Computed values

Cu3GeO4 (C2/m), temperature: 300; Boltzmann equation in r2SCAN (remark: without scattering by spins); lattice thermal conductivity (κ_xx + κ_yy + κ_zz)/3 at 300 K (r2SCAN, BTE) 25.54 W/m·K; κ_lat along the lowest-conductivity axis (T = 300 K, r²SCAN) 12.49 W/m·K; maximum-to-minimum directional phonon thermal conductivity ratio at 300 K from the r²SCAN functional 2.8
BaNi3Ge2 (P63/mmc); r2SCAN; spin polarization of the current (negative for minority spin) 0.00 %; min. plasma freq. over all directions 1.84 eV; intraband plasma frequency maximised over crystal directions 5.31 eV; electron mean free path–resistivity product λρ_0 13.7 10⁻¹⁶ Ω m²; product of bulk resistivity and mean free path along the most favourable axis 9.9 10⁻¹⁶ Ω m²; ρλ along the worst axis 61.8 10⁻¹⁶ Ω m²
ZrNH (P2₁/m, monoclinic); r2SCAN; density 4.82 g/cc; energy above the lowest-energy combination of other phases 111 meV/atom; atomisation energy per atom 5.48 eV atom⁻¹
protoenstatite (MgSiO₃), (111) face; r2SCAN; γ_surf 1.36 J m⁻²
MgCdZnAs2 (I41/acd), temperature: 300; Boltzmann equation in r2SCAN; lattice thermal conductivity (κ_xx + κ_yy + κ_zz)/3 at 300 K (r2SCAN, BTE) 0.59 W/m·K; 300 K lattice thermal conductivity (LTC) in the lowest-κ direction from r2SCAN Boltzmann transport calculations 0.49 W/m·K; κ_L,max/κ_L,min at 300 K (r2SCAN, BTE) 1.30; mean relative phonon linewidth at 300 K (r2SCAN) 5.3 %; r2SCAN coherence fraction κ_C/(κ_P + κ_C) at 300 K 53 %
Bi₃TaO₇ (C222₁, orthorhombic); r2SCAN+rVV10; mean atomic volume 14.7 Å³/atom
CaIn₄Sn₄(210) (I4/mmm, tetragonal); r2SCAN; γ_surf 0.36 J m⁻²
SmRhIn (P6̄2m, hexagonal); r2SCAN (remark: 4f moments left out); total magnetic moment per atom 0.00 μ_B/atom
CsCu₃O₂ (P3̄m1, trigonal), temperature: 300; derived from AMSET without the carriers' screening of phonons (r2SCAN's bands fitted to HSE06's, with spin-orbit coupling), and from the phonons' Boltzmann equation (r2SCAN+U); figure of merit zT at 600 K and optimal hole doping, with κ_l scaled from its 300 K value 0.35
BePt₄S₅ (I4̄m2, tetragonal); r2SCAN; shear modulus G 39 GPa; E-modulus 106 GPa
CaCu₂O₂ (I4₁/amd, tetragonal); r2SCAN+U; enthalpy of formation -1.63 eV atom⁻¹
BeGaHfN₃ (Cc, monoclinic); r2SCAN; total magnetic moment per atom 0.00 μ_B/atom